Simulation summary

We ran HSE06 on a nearest-neighbor N_O–N_O pair in sapphire (Al₂O₃) (charge -1, spin 1/2, about C1 symmetry, nucleus: Al with 5 O at 1.87 to 2.01 Å and 1 N at 1.98 Å, 1.98 Å from the atom with the most spin) (remark: the isotropic part lacks core polarization) and found that its principal ²⁷Al hyperfine value (smallest in size) is 0.90 MHz, its principal ²⁷Al hyperfine value (middle in size) is 1.02 MHz and its principal ²⁷Al hyperfine value (largest in size) is 8.61 MHz.